Calculated properties

beta-N4Si3, C(N)-C(N), charge 0, on the N site with 3 Si at 1.73 Å, atom: C with 1 C at 1.70 Å and 3 Si at 1.88 Å, part of the defect
functional: r²SCAN ΔSCF
remark: such values missed their lab check
ΔE_B(C 1s) relative to C_Si (q = 0): -5.97 eV
C 1s BE shift due to initial-state effects, relative to the C-on-Si defect at q = 0: -5.63 eV
core-hole screening contribution to the C 1s binding-energy shift with respect to substitutional C_Si with charge 0: -0.34 eV

amorphous InGaZnO4 with a surface OH concentration of 6.9 per nm², reaction O-H* + O-AlEt2* → (O)2AlEt* + C2H6 (later ligand exchange; following O-H* + AlEt3 → O-AlEt2* + C2H6; the grafted Al is bonded to one O and one OH of the surface), 1.16 nm² cell
functional: r²SCAN+rVV10
remark: one patch of a glass that a learned potential made; other bonds change too; the saddle covers only part of the step
Bader atomic charge Q(O) of the reacting atom in the transition-state structure: -1.24 e
Bader atomic charge Q(H) of the reacting atom in the transition-state structure: 0.41 e
Bader atomic charge Q(Al) of the reacting atom in the transition-state structure: 2.48 e
Bader atomic charge Q(C) of the reacting atom in the transition-state structure: -0.59 e